DFT results

Within MVS, a neutral vacant titanium site (site 1 of 2) in hexagonal BiN₂SnTi₄ (space group P6̄m2) (32-atom cell) is found to have a density of states N(E) averaged over approximately E_F ± 0.4 eV of 0.601 states/eV per atom.